First-principles data

SrSe2 (space group C2/c) by r2SCAN → lattice parameter along the a axis 9.611 Å, b-axis length 4.757 Å, lattice parameter c 8.849 Å, crystallographic density Dx 4.620 g/cc, average nearest-neighbour interatomic distance 2.666 Å, mean Se NN distance 2.431 Å
Ni2Co2Ru3 (space group No. 166) by r2SCAN → lattice parameter along the a axis 2.604 Å, lattice parameter c 43.86 Å, crystallographic density Dx 10.42 g/cc, average nearest-neighbour interatomic distance 2.553 Å, minimum distance between any two atoms 2.472 Å
HgMg2Te3 (space group No. 9) by r2SCAN → lattice parameter along the a axis 7.955 Å, b-axis length 13.77 Å, lattice parameter c 7.974 Å, β (conventional cell) 109.6 degrees
In2YKCl6 (space group No. 146), Ti substitutional on Y, 1-in-4 replacement by PBEsol → lattice parameter along the a axis 7.590 Å, lattice parameter c 18.74 Å, average bond length at the dopant site (6 nearest neighbors) 2.418 Å, relative variation of the volume per atom -2.817 %
VTi3CN3 (space group No. 160), O substitutional on N (site 2 of 3), 1-in-12 replacement by r2SCAN → lattice parameter along the a axis 2.983 Å, lattice parameter c 29.33 Å, average bond length at the dopant site (6 nearest neighbors) 2.215 Å, relative variation of the volume per atom 0.449 %
W5V5Ti2 (space group No. 156), Ta substitutional on vanadium (next to 2 Ti, 3 V and 9 W), 1-in-15 replacement by r2SCAN → lattice parameter along the a axis 4.383 Å, lattice parameter c 10.80 Å, average bond length at the dopant site (14 nearest neighbors) 2.897 Å, relative variation of the volume per atom 0.867 %
ZrNi2Ge2 (space group No. 139), Al substitutional on Ge, 1-in-10 replacement by r2SCAN → lattice parameter along the a axis 3.840 Å, lattice parameter c 9.943 Å, average bond length at the dopant site (5 nearest neighbors) 2.324 Å, relative variation of the volume per atom 0.107 %
SnPdSe4 (space group No. 12) by r2SCAN+D3(BJ) → lattice parameter along the a axis 11.60 Å, b-axis length 3.781 Å, lattice parameter c 6.476 Å
Ba2GeO4 (space group I4/mmm) by r2SCAN → lattice parameter along the a axis 3.993 Å, lattice parameter c 13.04 Å
ZnNi2Co (space group No. 139) by r2SCAN → lattice parameter along the a axis 3.607 Å, lattice parameter c 6.893 Å, crystallographic density Dx 8.949 g/cc, average nearest-neighbour interatomic distance 2.495 Å, minimum distance between any two atoms 2.495 Å
Al3Pt2 (space group No. 12) by r2SCAN → lattice parameter along the a axis 7.297 Å, b-axis length 4.212 Å, lattice parameter c 5.187 Å, crystallographic density Dx 9.816 g/cc, average nearest-neighbour interatomic distance 2.513 Å, average distance from Al to its 6 nearest neighbors 2.628 Å; vs measured: Al3Pt2 (phase not stated): density = 9.862 g/cm³ (phase stable below 1794 K, X-ray)
Pd12VY3 (space group No. 123) by r2SCAN → lattice parameter along the a axis 4.038 Å, lattice parameter c 16.11 Å
α-Cu3V2O8 (space group P-1), Be substituting for Cu (5-fold site), 1 in 6 by r2SCAN → lattice parameter along the a axis 5.194 Å, b-axis length 5.179 Å, lattice parameter c 6.609 Å, average bond length at the dopant site (5 nearest neighbors) 1.867 Å, relative variation of the volume per atom -3.132 %
wadsleyite (Mg2SiO4) (space group Imma), Se substituting for Si, 1 in 4 by HSE06 → lattice parameter along the a axis 5.675 Å, b-axis length 12.00 Å, lattice parameter c 8.203 Å, average bond length at the dopant site (4 nearest neighbors) 1.888 Å, relative variation of the volume per atom 4.015 %
kesterite ZnCu2GeTe4, vanadium substitutional on Cu (site 2 of 2), 1-in-8 replacement by r2SCAN → lattice parameter along the a axis 6.059 Å, lattice parameter c 12.09 Å, average bond length at the dopant site (4 nearest neighbors) 2.641 Å, relative variation of the volume per atom 2.018 %
skippenite (Bi2Se2Te) by r2SCAN+rVV10 → lattice parameter along the a axis 4.235 Å, lattice parameter c 29.97 Å; vs measured: a = 4.183, c = 29.12 Å (skippenite)
Mo4NbTa3 (space group No. 123), Hf substitutional on Nb, 1-in-4 replacement by r2SCAN → lattice parameter along the a axis 4.556 Å, lattice parameter c 6.442 Å, average bond length at the dopant site (8 nearest neighbors) 2.822 Å, relative variation of the volume per atom 0.404 %
Al3ZnPd4La2 (space group No. 21), Y substitutional on La, 1-in-8 replacement by r2SCAN → lattice parameter along the a axis 6.053 Å, b-axis length 6.422 Å, lattice parameter c 10.04 Å, average bond length at the dopant site (18 nearest neighbors) 3.371 Å, relative variation of the volume per atom -0.859 %
Ga8P3As4Sb (space group No. 6) by r2SCAN → lattice parameter along the a axis 6.914 Å, b-axis length 3.993 Å, lattice parameter c 13.23 Å
Ba2OFAt (space group C2/m), La substituting for Ba (5-fold site), 1 in 12 by r2SCAN → lattice parameter along the a axis 14.27 Å, b-axis length 4.406 Å, lattice parameter c 10.77 Å, average bond length at the dopant site (5 nearest neighbors) 2.434 Å, relative variation of the volume per atom -0.776 %
CaSrNI (space group No. 160), Bi substitutional on Ca, 1-in-7 replacement by r2SCAN → lattice parameter along the a axis 3.915 Å, lattice parameter c 22.74 Å, average bond length at the dopant site (3 nearest neighbors) 2.488 Å, relative variation of the volume per atom 1.261 %
TiZr3N (space group No. 166), Fe substitutional on Ti, 1-in-7 replacement by r2SCAN → lattice parameter along the a axis 6.351 Å, lattice parameter c 7.780 Å, average bond length at the dopant site (12 nearest neighbors) 3.154 Å, relative variation of the volume per atom -0.318 %
Rh3Ca2As (space group No. 166) by r2SCAN → lattice parameter along the a axis 5.526 Å, lattice parameter c 11.91 Å
Zn2CuRu (space group No. 225) by r2SCAN → lattice parameter along the a axis 5.905 Å, crystallographic density Dx 9.529 g/cc, average nearest-neighbour interatomic distance 2.557 Å, minimum distance between any two atoms 2.557 Å
TlNa2PO4 (space group No. 121), F substitutional on O, 1-in-16 replacement by r2SCAN → lattice parameter along the a axis 5.639 Å, lattice parameter c 7.509 Å, average nearest-neighbor distance at the doped site 1.659 Å, relative variation of the volume per atom 3.117 %
NbTa5C6 (space group No. 164) by PBEsol → lattice parameter along the a axis 3.141 Å, lattice parameter c 15.38 Å
In12AgMg3 (space group No. 123) by r2SCAN → lattice parameter along the a axis 4.579 Å, lattice parameter c 18.30 Å
Al6InN7 (space group No. 44) by r2SCAN → lattice parameter along the a axis 3.142 Å, b-axis length 22.16 Å, lattice parameter c 4.444 Å
CrTaC2 (space group R-3m), Mn substituting for Cr, 14.3% Mn by PBEsol → lattice parameter along the a axis 3.071 Å, lattice parameter c 14.28 Å, average bond length at the dopant site (6 nearest neighbors) 2.083 Å, relative variation of the volume per atom -0.350 %
2H-WTe2 (space group P63/mmc), Ce substituting for W, 1 in 8 by r2SCAN+rVV10 → lattice parameter along the a axis 3.604 Å, lattice parameter c 14.20 Å, average bond length at the dopant site (6 nearest neighbors) 2.945 Å, relative variation of the volume per atom 3.582 %
Mo5Si3 (space group C2/c), Li substituting for Si (next to 8 Mo and 2 Si), 1 in 12 by r2SCAN → lattice parameter along the a axis 10.81 Å, b-axis length 9.642 Å, lattice parameter c 4.884 Å, average bond length at the dopant site (10 nearest neighbors) 2.566 Å, relative variation of the volume per atom -0.165 %
Ti5NiSb3 (space group P63/mcm), Hf substituting for Ti (8-fold site), 1 in 20 by r2SCAN → lattice parameter along the a axis 8.170 Å, lattice parameter c 5.448 Å, average bond length at the dopant site (8 nearest neighbors) 2.881 Å, relative variation of the volume per atom 0.874 %